PBEsol on HSE06 geometries run on bixbyite indium oxide, Zn–Ti defect pair (Zn_{In}–Ti_{In}), charge +1, spin 1/2, on the In site with 6 O at a mean 2.19 Å and the In site with 6 O at a mean 2.19 Å, about C1 symmetry, nucleus: In with 6 O at 2.15 to 2.19 Å, 2.16 Å from the atom with the most spin (remark: a lower, rearranged state exists; the isotropic part lacks core polarization) finished: ¹¹⁵In isotropic hyperfine constant = -107 MHz, axial component of the ¹¹⁵In hyperfine tensor, (A∥ − a_iso)/2 = -2.24 MHz
DD-PBE0 on HSE06 geometries run on zinc-blende InP (space group F-43m), Se on P's site next to a vacancy of P, charge +1, spin 1/2, about C1 symmetry, nucleus: In with 3 P at 2.56 to 2.62 Å and 1 In at 3.29 Å, 4.1 Å from the atom with the most spin (remark: this charge is never the stable one; the isotropic part lacks core polarization) finished: ¹¹⁵In isotropic hyperfine constant = 1378 MHz, axial component of the ¹¹⁵In hyperfine tensor, (A∥ − a_iso)/2 = 49.4 MHz
DD-PBE0 on HSE06 geometries run on IGZO (space group P2/m), Mg–Li defect pair (Mg_{Zn}–Li_{Zn}), Ga and Zn ordered in rows, charge +1, spin 1, about Cs symmetry, nucleus: In with 6 O at 2.15 to 2.26 Å, 3.1 Å from the atom with the most spin, mean of 2 alike (remark: the isotropic part lacks core polarization) finished: ¹¹⁵In isotropic hyperfine constant = -13.7 MHz, axial component of the ¹¹⁵In hyperfine tensor, (A∥ − a_iso)/2 = -0.38 MHz